Computed values

Calculations on an ultrathin sheet of ordered W0.5Mo0.5Se2 (-2% equibiaxial in-plane strain) with GFN1-xTB (tight binding) yield a hole mass (harmonic mean over directions) of 1.005 m_e, an energy relative to the unstrained cell of 8.922 meV/atom and a mean in-plane stress, positive in tension of -2.335 N/m.
Calculations on BaPb3 in Pm-3m, No. 221 with MACE-MPA-0 (machine-learned potential) yield a volume of 34.4 Å³/atom.